thermal ALD of NiSi2 on Si-terminated NiSi2(111) from Ni(CH2CHCH2)Cp, then SiH3CH3 (doses: 10 Pa for 2 s then 100 Pa for 10 s, with 5 s purges) was studied in a mean-field microkinetic model on optB88-vdW//rev-vdW-DF2 (worse than guessing on published processes) (remark: this model missed its lab check; growth from the precursor alone may be false; the model has no sink for the precursor's carbon, so any that stays limits growth; saturation is unsure, as dense layers rebuild the surface; self-limited growth, off the film's composition, with solid C favoured), where its net Ni growth per cycle (400 °C) equals 6.4 atoms/nm² and its net Si growth per cycle (400 °C) equals 6.6 atoms/nm².

thermal ALD of NiSi on Ni/Si-terminated NiSi(111) using Ni(acac)2 followed by SiH2Cl2 (doses: 10 Pa for 2 s then 100 Pa for 10 s, with 5 s purges, acac: acetylacetonate) was studied in a mean-field microkinetic model on r²SCAN+rVV10//rev-vdW-DF2 (worse than guessing on published processes) (remark: this model missed its lab check; growth from the precursor alone may be false; the model has no sink for the precursor's carbon, so any that stays limits growth; some by-products' volatility is assumed; saturation is unsure, as dense layers rebuild the surface; no growth of NiSi, with solid C favoured; that may be false, as this functional puts deposition too far uphill; not yet steady), where its net Ni growth per cycle (400 °C) equals 0.00 atoms/nm² and its net Si growth per cycle (400 °C) equals 0.027 atoms/nm².

Within a mean-field microkinetic model on rev-vdW-DF2 (worse than guessing on published processes), thermal ALD of Ni2Si on Ni-terminated δ-Ni2Si(100) (axes b < a < c) from Ni(dmap)2, then SiH3Cl (doses: 10 Pa for 2 s then 100 Pa for 10 s, with 5 s purges, dmap: 1-dimethylamino-2-propoxide) (remark: this model missed its lab check; growth from the precursor alone may be false; the model has no sink for the precursor's carbon, so any that stays limits growth; some by-products' volatility is assumed; saturation is unsure, as dense layers rebuild the surface; no growth of Ni2Si, with solid SiO2 favoured; that may be false, as this functional puts deposition too far uphill) is found to have a net Ni growth per cycle (100 °C) of 0.00 atoms/nm², a net Si growth per cycle (100 °C) of 0.00 atoms/nm², a net Ni growth per cycle (300 °C) of 0.00 atoms/nm² and a net Si growth per cycle (300 °C) of 0.00 atoms/nm².